Calculated properties

compound; space group; case; functional; result
Cu10SnGe; C2/m; -; PBEsol; minimum optical phonon frequency ω_min at the Γ point (imaginary modes negative) 70.92 1/cm
cubic Cs3SO4H; P-43m, #215; -; r2SCAN; minimum optical phonon frequency ω_min at the Γ point (imaginary modes negative) -30.49 1/cm
Zr4CoPd; P4/mmm; -; SevenNet-l3i5 (machine-learned potential); minimum optical phonon frequency ω_min at the Γ point (imaginary modes negative) 35.59 1/cm
monoclinic ZnHgSe2; Cm, #8; -; LDA; minimum optical phonon frequency ω_min at the Γ point (imaginary modes negative) 20.21 1/cm
tetragonal KNaCdTe2; I-4m2, #119; -; PET-OMAD-S (machine-learned potential); minimum optical phonon frequency ω_min at the Γ point (imaginary modes negative) 50.67 1/cm
monoclinic ZrSSe; P21/m, #11; ε_biax = +1.5% in the (100) plane; PET-OMAD-S+D3(BJ) (machine-learned potential); minimum optical phonon frequency ω_min at the Γ point (imaginary modes negative) 81.77 1/cm
orthorhombic bismuth metasilicate; Cmc21, #36; [100] axis strained by -3%, remaining dimensions unchanged; r2SCAN; "minimum optical phonon frequency ω_min at the Γ point (imaginary modes negative) 60.42 1/cm; average high-frequency dielectric constant 4.635; static refractive index n(0) averaged over directions 2.153"
tetragonal Ni2AgIn; P4/mmm, #123; -; HSE12s; minimum optical phonon frequency ω_min at the Γ point (imaginary modes negative) 92.98 1/cm